DFT results

hybrid DFT (HSE06) run on Si on C's site near the interface of nitrided SiO2 on the polar faces of 4H-SiC, 3.8 Å into the 4H-SiC from interface 1, the Si face, (0001), of 4H-SiC against nitrided SiO2, at a site bonded to 4 Si (remark: one site in one model; this method missed its lab check) finished: (+1/0) charge transition level above the VBM of 4H-SiC = 0.29 eV, thermodynamic charge-transition level ε(+1/0) below the conduction-band minimum of 4H-SiC = 2.84 eV, E(+1/0) − E_V, with E_V of amorphous SiO2 = 2.81 eV, thermodynamic transition level (+1/0), energy below the conduction band minimum of amorphous SiO2 = 4.67 eV